Simulation summary

* (001) perovskite YRuO₃ surface, 10.2 Å thick: GGA-PBEsol DOS within ~0.2 eV of EF 0.496 states/eV per atom, spin polarization P close to the Fermi level -28.68 %, maximum atom-resolved spin moment 0.652 μ_B
* Cd1 Mg1 Se3 Te1 Zn2 in #6: SOGGA (remark: doubtful: it includes the strain energy of another functional's geometry) formation energy from the elements -0.59 eV per atom
* Au4 Ca2 Ga3 Sn1 in #115: r²SCAN DOS within ~0.4 eV of EF 0.380 states/eV per atom
* Cu1 Sr2 in #139: HISS computed Eg 0.00 eV
* Pb3 S1 Se2 in #164: LAK (remark: doubtful: it includes the strain energy of another functional's geometry) formation energy from the elements -0.69 eV per atom
* V15Pt in Pm-3m, neutral V vacancy (site 1 of 4), 32-atom cell, V-rich: r2SCAN+SOC formation enthalpy 2.84 eV
* Hf1 S9 Se1 Sn4, neutral sulfur-site vacancy (site 9 of 9) in a sheet, 30-site supercell: GGA-PBEsol electron affinity χ 5.25 eV
* Ca1 Sb1 Sc1 in #139, neutral scandium-site vacancy, 30-atom supercell, referenced to the pure elements: vdW-DF3-opt2 (remark: doubtful: it includes the strain energy of another functional's geometry) formation enthalpy 0.69 eV